a collision-limit estimate on r²SCAN-D4//PBE0-D3(BJ) with Lindemann falloff predicts that the gas-phase reaction CH3C(O)CHCCH2 → CH2CCHCO + CH3 (remark: not checked against measurements) has a log10 of an upper bound on the rate constant in s⁻¹ (300 °C, in 100 Pa of N2) of -11.6.

ωB97M-V//r²SCAN+rVV10 predicts that the reaction H* + H* → H2(g) (recombinative desorption; both atoms leave one Ge atom) with both atoms from the first of two neighbouring top atoms that aren't dimerised (GeH-H and GeH-H) on H-covered Ge(001)-2×1, strained by +1.5% in its plane (2.64 nm² cell) (remark: r2SCAN+rVV10 missed its lab check on barriers) has an activation barrier of 1.83 eV and a reverse barrier (from the adsorbed products) of 0.69 eV.

HSE06 predicts that the Y-Zn compound YZn₅ (#191) (r2SCAN structure) has a ballistic conductance per area (across the (0001) plane) of 0.497 ×10¹⁵ S/m², a ballistic conductance per area (across the (10-10) plane) of 0.490 ×10¹⁵ S/m², a ballistic conductance per area (across the (11-20) plane) of 0.511 ×10¹⁵ S/m² and a ballistic conductance per area (across the (10-11) plane) of 0.554 ×10¹⁵ S/m².

rev-vdW-DF2 predicts that Al(acac)Cl₂ on the Al/Co-terminated CoAl(110) surface (acac: acetylacetonate) (remark: this method missed its lab check) has an adsorption energy (negative if bound) of -2.12 eV and a formation energy (against Al(s), CH4(g), H2O(g), HCl(g) and H2(g)) of -1.02 eV.

r²SCAN predicts that InGaZnO₄ (R3m) with [Ti_Zn] = 7.7×10²⁰ cm⁻³ (6.25% of all Zn sites) (crystal with Ga and Zn in separate layers, periodic array of neutral dopants, at the undoped r2SCAN lattice, no spin-orbit coupling) (remark: the same calculation in HSE06 missed its lab check) has an optical effective mass of the electrons of 0.528 m_e and a unscreened plasma energy of 2.00 eV.

LDA predicts that tetragonal (P42/nmc) HfO2 with Yb on 12.5% of the cation sites and compensating vacancies on 3.12% of the O sites (stress-free, one quasi-random Hf28Yb4O62 cell) (remark: the same calculation in r2SCAN+rVV10 missed its lab check; the tetragonal cell is distorted, and is tetragonal only on average) has an energy relative to the polar Pca21 phase of -20.7 meV per formula unit.

LAK on r²SCAN geometries predicts that an O atom (bonded to 4 Ga; 3.57 Å from the defect) at an O vacancy (charge +2; the missing O was bonded to 2 Ga and 2 Zn; nearest metals Ga at 2.2 Å, Ga at 2.4 Å, Zn at 2.5 Å, Zn at 2.7 Å and Ga at 3.0 Å) in amorphous GaZnO_x (Ga/Zn = 5/1) (remark: such values missed their lab check; a learned potential made the glass; includes a lasting rearrangement of the glass; the sign means little, as η is near 1) has a quadrupole coupling C_Q of ¹⁷O of -2.26 MHz.

PBEsol gives the band of the bend of SiH bonded to three Si (10 modes per cell) at the reacting site before the step Si-H* + Hf(NEtMe)4 → Si-Hf(NEtMe)3* + HNEtMe on Si(111) with each topmost Si atom capped by a single H (1.2 nm² cell) (remark: not checked against measurements; rough, from few k-points) an infrared intensity (per cell, summed over both in-plane directions) of 3100 km/mol.